* In3AsSe3 (Cm), (511) surface: r2SCAN+rVV10 surface energy per unit area 0.6 J m-2
* ScNi4Si (Cmmm), (110) slab, NM calculation: r²SCAN surface energy per unit area 2.1 J m-2
* cubic double perovskite Sr2AlNbO6, (311) slab: r²SCAN surface energy per unit area 1.4 J m-2
* Mg2TlSn2As5 (P1), (01-1) slab: r2SCAN+rVV10 (remark: perhaps lowered by a distortion) surface energy per unit area 0.7 J m-2
* Zr6Ni7Sn6 (P3m1), (10-11) surface, no spin: r²SCAN surface energy per unit area 1.9 J m-2
* La2Pt2O7 (Fd-3m), (111) slab: GGA-PBEsol (remark: may be polar) surface energy per unit area 1.2 J m-2
* Ca4SnS5 (C2/m), (201) slab: r²SCAN surface energy per unit area 0.5 J m-2
* Zr3InN (Cmcm), (130) slab: r²SCAN surface energy per unit area 1.7 J m-2
* Ni5B3 (I4/mcm), (213) slab, NM calculation: r²SCAN surface energy per unit area 2.2 J m-2
* Sr3LaZr4AsO11 (P2_1), (001) slab: r²SCAN surface energy per unit area 0.6 J m-2
* NiIrO4 (Cmmm), (010) slab: r²SCAN surface energy per unit area 0.8 J m-2
* Cu4S3 (P21212), (102) surface: r²SCAN surface energy per unit area 0.5 J m-2
* CeThZr4N8 (Amm2), (100) slab: r²SCAN surface energy per unit area 1.3 J m-2
* Hf2WC3 (P6_3/mmc), (10-14) slab: r²SCAN surface energy per unit area 2.8 J m-2
* B2SO6 (P2_1/c), (001) slab: r2SCAN+rVV10 surface energy per unit area 0.4 J m-2
* InBO3 (P6_322), (10-10) slab: r²SCAN surface energy per unit area 1.2 J m-2
* V5Se8 (P-1), (001) slab: GGA-PBEsol surface energy per unit area 0.6 J m-2
* WNiPt (Pnma), (100) slab, NM calculation: r²SCAN surface energy per unit area 2.6 J m-2
* CaRhAl (Pnma), (102) slab: r²SCAN surface energy per unit area 1.1 J m-2
* Tb2Ge2O7 (C2/m), (110) slab: r²SCAN surface energy per unit area 1.0 J m-2
* Ba2InN (Cmcm), (130) slab: r2SCAN+rVV10 surface energy per unit area 0.5 J m-2
* Tl3NbS4 (Pnma), (011) slab: r2SCAN+rVV10 surface energy per unit area 0.2 J m-2
* In2AlBAs4 (I-4), (001) slab: r²SCAN surface energy per unit area 0.8 J m-2
* Y3Ni8Ge8 (I4/mmm), (107) slab, NM calculation: r²SCAN surface energy per unit area 1.3 J m-2